According to PBEsol, CsICl6 [R-3] has a computed smallest direct gap of 2.422 eV.

According to r2SCANh, Cs4CdZnGe2 [C2/m] (-1.5% (001) biaxial strain) has a computed smallest direct gap of 1.025 eV.

According to HSEsol, SrCd2N2 [P-3m1] has a computed smallest direct gap of 0.490 eV.

At the PBEsol+D3(BJ) level, C20H14N2O8 [P-1] (at 4 GPa) shows a computed smallest direct gap of 1.204 eV.

At the HSE06 level, LiFeS2 [I-42d] shows a computed smallest direct gap of 2.672 eV and a largest spin moment on one atom of 3.778 μB.

According to CAM-B3LYP, C16H28AgN2O2 [C2/c] has a computed smallest direct gap of 1.788 eV.

According to HSE06, Ba2SrZr2SnO9 [P-3m1] has a computed smallest direct gap of 5.750 eV and a hole mass (harmonic mean over directions) of 1.172 m_e.

At the r2SCAN level, CsRbAg6Te4 [C2/m] (+0.8% uniaxial strain along [001]) shows a computed smallest direct gap of 2.304 eV.